beta-Sn in I41/amd, at 2 GPa by PBEsol → resistivity times mean free path, ρλ (in the basal plane) 7.676 10⁻¹⁶ Ω m², resistivity times mean free path, ρλ (along c) 8.934 10⁻¹⁶ Ω m²